Calculated properties

r²SCAN+rVV10 predicts that N-covered Ir(111) at a coverage of 11.8 N atoms/nm², starting from the clean surface (0.76 nm² cell) (remark: from a provisional projection) has a ⟨ICOHP⟩ of the N–Ir bonds of an fcc-site N adatom bonded to 3 Ir of -4.52 eV and an average order of the N–Ir bonds as given by ICOBI for added nitrogen occupying an fcc hollow and attached to 3 Ir of 0.66.